MgIn in I4_1/a
functional: r2SCAN
E_form: -0.09 eV per atom

CaTiO3 in Pbcm
functional: r2SCAN
E_form: -3.46 eV per atom
expt.: CaTiO3 (perovskite, orthorhombic, Pnma): formation enthalpy -1661 kJ/mol (298 K)

MgMoO4 in C2/m
functional: r2SCAN
E_form: -2.46 eV per atom
expt.: MgMoO4 (monoclinic, C2/m): formation enthalpy -1400.4 kJ/mol, or -2.419 eV/atom (298 K)

RbHfF5 in P-1
functional: PBE0
E_form: -3.72 eV per atom

LiCuSb in P-6m2
functional: r2SCAN
E_form: -0.34 eV per atom

CsAg2TaTe3Se in Ama2
functional: PBEsol
E_form: -0.47 eV per atom

Ba6SnNb4O18 in R-3m
functional: r2SCAN
E_form: -3.09 eV per atom

YCoC in P42/mmc
functional: r2SCAN
E_form: -0.37 eV per atom

Hf7TiO16 in P1
functional: HSE06
E_form: -3.54 eV per atom

Zn2I3Br3 in C2
functional: r2SCANh
E_form: -0.75 eV per atom

Al3Si2 in Pmma
functional: r2SCAN
E_form: 0.09 eV per atom

ScAsO4 in Cmcm
functional: r2SCAN
E_form: -2.43 eV per atom

Ba5Pd4S in P4_2/mmc
functional: PBEsol
E_form: -0.81 eV per atom

BaIn4Se7 in Pmn2_1
functional: r2SCAN
E_form: -0.99 eV per atom

Si2CS2 in I-4m2
functional: rev-vdW-DF2
E_form: -0.41 eV per atom

MgBi2 in R-3m
functional: r2SCAN+rVV10
E_form: -0.10 eV per atom

Mg3CoO4 in R-3m
functional: r2SCAN+U
E_form: -2.59 eV per atom

Na7Sr8Mg9 in P-3m1
functional: r2SCAN
E_form: -0.04 eV per atom

CaAlO(BO3) in Ccc2
functional: r2SCAN
E_form: -3.14 eV per atom

Li2InGa2Ge2P in P3m1
functional: vdW-DF3-opt2
E_form: -0.27 eV per atom

Pt2SiS6 in P-31m
functional: r2SCAN+rVV10
E_form: -0.57 eV per atom

HgCdAsBr in Pmc2_1
functional: r2SCAN+rVV10
E_form: -0.41 eV per atom

HgI2Cl in P1
functional: rev-vdW-DF2
E_form: -0.34 eV per atom

Rb2Sn2O3 in R-3m
functional: r2SCAN
E_form: -1.57 eV per atom